B6As(0001) grown on Cu2O(111)
functional: r²SCAN+rVV10
work of separation: 2.96 J/m²
shortest distance across: 1.45 Å
interface dipole: 0.870 eV

single-layer Bi2Te3 contacted by ZrN(100)
functional: r²SCAN+rVV10 with HSE06 band edges
remark: this method failed a lab check: a barrier's change between two contacts, against spectra
hole barrier: 1.71 eV

GeNiO6Te [No. 102]
functional: r²SCAN+U
shear modulus: 113 GPa
Young's modulus: 287 GPa

(201)-oriented NTi4 surface [No. 65]
functional: DFT (r2SCAN)
work function: 4.25 eV

ScSi(001) grown on AlF3(01-12)
functional: r²SCAN+rVV10
shortest distance across: 2.02 Å
interface dipole: -1.02 eV

(331)-oriented Au3Pa surface [No. 225]
functional: DFT (r2SCAN)
work function: 4.01 eV

Cmcm SnSe(010) on P-3m1 Ge2Sb2Te5(0001)
functional: r²SCAN+rVV10
work of separation: 0.339 J/m²
shortest distance across: 3.44 Å
interface dipole: 0.0129 eV

BaAg5(11-21) grown on SnWO4(010)
functional: r²SCAN+rVV10
remark: this method failed a lab check: work of separation
work of separation: 1.20 J/m²